r²SCAN run on Co5Ga6(001) surface in #71, 18.0 Å thick film finished: density of states within about 0.2 eV of the Fermi level = 0.506 states/eV per atom
HSE run on Au2AgSn in #123, neutral Au-on-Ag antisite, calculated in a cell of 32 atoms finished: density of states within about 0.4 eV of the Fermi level = 0.257 states/eV per atom